First-principles data

Fe2Cr2O9 [No. 15], (110) surface by r2SCAN+U+rVV10 (remark: perhaps lowered by a distortion) -> surface energy γ 0.27 J/m²
VW [No. 65], (001) surface by DFT-r2SCAN -> surface energy γ 3.15 J/m²
ZrGaAlSi [No. 119], (110) surface by DFT-r2SCAN -> surface energy γ 1.22 J/m²
Ac2IrN3 [No. 71], (001) surface by r2SCAN+rVV10 -> surface energy γ 1.31 J/m²
Ni3Ga3Ge2 [No. 160], (10-11) surface, spin polarization neglected by DFT-r2SCAN -> surface energy γ 1.19 J/m²
ordered Ba1.5Sr0.5CaMoO6 [No. 115], (210) surface by DFT-r2SCAN -> surface energy γ 0.94 J/m²
CaAu2O2 [No. 141], (100) surface by r2SCAN+rVV10 -> surface energy γ 0.75 J/m²
SrThSbS [No. 129], (001) surface by r2SCAN+rVV10 -> surface energy γ 0.60 J/m²